Calculated properties

formula	system	functional	remark	spin density integrated over the atom's Voronoi cell [electrons]
Si-I	(Sb_Si + V_Si) complex, charge -2, spin 1/2, about D3d symmetry, nucleus: Si with 3 Si at 2.34 to 2.39 Å and 1 Sb at 2.82 Å, with the most spin, mean of 6 alike	PBEsol on HSE06 geometries	probably depends on the cell's size; sensitive to the k-mesh	0.052